r2SCAN+rVV10 gives triclinic RbUH2Br8 (P-1, triclinic) a sizes of spin moments (with spin-orbit coupling, U) of 1.09 μB and a net spin moment (with spin-orbit coupling) of 0.94 μB per formula unit. r2SCAN+U+rVV10 predicts that triclinic KTiI3 (P1, triclinic) has a sizes of spin moments (with spin-orbit coupling, Ti) of 1.67 μB. r²SCAN predicts that tetragonal TaV4Sb4 (I4/m, tetragonal) has a sizes of spin moments (with spin-orbit coupling, V) of 1.46 μB. r²SCAN gives Mn2PdPt9 (P4/mmm) a sizes of spin moments (with spin-orbit coupling, Mn) of 4.07 μB. r2SCAN+U gives orthorhombic CeCmZr2O7 (Imma, orthorhombic) a sizes of spin moments (with spin-orbit coupling, Ce) of 0.92 μB and a sizes of spin moments (with spin-orbit coupling, Cm) of 6.19 μB. r²SCAN predicts that HfMn6Si6 (P6/mmm) has a sizes of spin moments (with spin-orbit coupling, Mn) of 2.19 μB. r2SCAN+U predicts that monoclinic PbNi(SO4)2 (C2/m, monoclinic) has a sizes of spin moments (with spin-orbit coupling, Ni) of 1.74 μB. r²SCAN predicts that CeAuGe (P63mc) has a sizes of spin moments (with spin-orbit coupling, Ce) of 0.99 μB. r²SCAN gives monoclinic AgAu2F8 (P2_1/c, monoclinic) a sizes of spin moments (with spin-orbit coupling, Ag) of 0.52 μB and a net spin moment (with spin-orbit coupling) of 0.98 μB per formula unit. r2SCAN+U+rVV10 predicts that monoclinic Fe2PtI8 (C2/m, monoclinic) has a sizes of spin moments (with spin-orbit coupling, Fe) of 3.75 μB. r²SCAN predicts that tetragonal VCu3Au12 (P4/mmm, tetragonal) has a sizes of spin moments (with spin-orbit coupling, V) of 2.59 μB. r²SCAN predicts that orthorhombic Eu2RhSbO7 (Imma, orthorhombic) has a sizes of spin moments (with spin-orbit coupling, Eu) of 6.04 μB, a sizes of spin moments (with spin-orbit coupling, Rh) of 0.21 μB and a net spin moment (with spin-orbit coupling) of 11.96 μB per formula unit. r²SCAN gives orthorhombic CeCu5Au (Pnma, orthorhombic) a sizes of spin moments (with spin-orbit coupling, Ce) of 0.84 μB. r2SCAN+rVV10 gives rhombohedral K4AgU3S8 (R-3m, rhombohedral) a sizes of spin moments (with spin-orbit coupling, U) of 2.02 μB and a net spin moment (with spin-orbit coupling) of 6.65 μB per formula unit. r²SCAN gives triclinic CuAuF4 (P-1, triclinic) a sizes of spin moments (with spin-orbit coupling, Cu) of 0.70 μB and a sizes of spin moments (with spin-orbit coupling, Au) of 0.48 μB. r2SCAN+U predicts that rhombohedral KPuO2 (R-3m, rhombohedral) has a sizes of spin moments (with spin-orbit coupling, Pu) of 4.24 μB. r²SCAN predicts that rhombohedral Co2Ir3 (R-3m, rhombohedral) has a sizes of spin moments (with spin-orbit coupling, Co) of 1.98 μB. r²SCAN predicts that hexagonal Y3CrAl3Sn2 (P-62m, hexagonal) has a sizes of spin moments (with spin-orbit coupling, Cr) of 3.23 μB. r²SCAN predicts that tetragonal Cr2NiPt9 (P4/mmm, tetragonal) has a sizes of spin moments (with spin-orbit coupling, Cr) of 3.19 μB and a sizes of spin moments (with spin-orbit coupling, Ni) of 1.00 μB. r²SCAN predicts that trigonal MgPtNpO6 (P-31c, trigonal) has a sizes of spin moments (with spin-orbit coupling, Np) of 0.96 μB and a net spin moment (with spin-orbit coupling) of 0.94 μB per formula unit. r²SCAN predicts that monoclinic Am4Cm6O19 (Cm, monoclinic) has a sizes of spin moments (with spin-orbit coupling, Am) of 4.43 μB and a net spin moment (with spin-orbit coupling) of 56.31 μB per formula unit. r²SCAN predicts that cubic TaFe2Ru (F-43m, cubic) has a sizes of spin moments (with spin-orbit coupling, Ta) of 0.29 μB, a sizes of spin moments (with spin-orbit coupling, Ru) of 0.57 μB and a net spin moment (with spin-orbit coupling) of 4.97 μB per formula unit. r²SCAN predicts that orthorhombic CrCoIr2 (Pmm2, orthorhombic) has a sizes of spin moments (with spin-orbit coupling, Cr) of 2.23 μB, a sizes of spin moments (with spin-orbit coupling, Co) of 1.87 μB, a sizes of spin moments (with spin-orbit coupling, Ir) of 0.43 μB and a net spin moment (with spin-orbit coupling) of 0.27 μB per formula unit. r2SCAN+U predicts that RaCrP2O7 (P-1) has a sizes of spin moments (with spin-orbit coupling, Cr) of 3.11 μB.